DD-PBE0 on HSE06 geometries gives the Y$_\text{Hf}$–Y$_\text{Hf}$ pair in monoclinic hafnium dioxide (charge -1, spin 1/2, about C1 symmetry, nucleus: O with 2 Hf at 2.00 to 2.09 Å and 1 Y at 2.17 Å, 2.82 Å from the atom with the most spin) (remark: a lower, rearranged state exists) an isotropic ¹⁷O hyperfine constant A$_{iso}$ of -5.11 MHz, a ¹⁷O anisotropic hfi parameter (A∥ − a)/2 of -5.11 MHz, an eQV_zz/h at the ¹⁷O nucleus of 1.37 MHz and a N↑ − N↓ in the atom's Voronoi cell of 0.028 electrons.